PBE run on yttrium lutetium niobium oxide (YLuNb2O8) (P1) finished: formation energy referenced to the P21 phases of YNbO4 and LuNbO4 = 1.825 meV atom⁻¹